Simulation summary

Formula & Symmetry & System & Functional & Calculated direct band gap [eV] \\
\hline
Al$_6$GaSbAs$_6$ & Imm2, No. 44 & - & PBEsol & 0.879 \\
SnPb$_5$Se$_6$ & P2/m, No. 10 & - & HSE06 & 0.461 \\
α-K$_2$CO$_3$ & - & - & r²SCAN & 4.109 \\
pyrargyrite (Ag3SbS3) & R3c & at 1 GPa & PBEsol & 1.255 \\